Calculated properties

[r2SCAN] GeRuTe (space group P2_1/c): clamped-ion dielectric permittivity ε(∞) = 21.02, frequency of the lowest-lying optical mode = 74 cm^-1, highest optical phonon frequency for q → 0 including the nonanalytic term = 281 cm^-1, average Born effective charge of Ru = -5.97 e, highest principal index of refraction = 4.94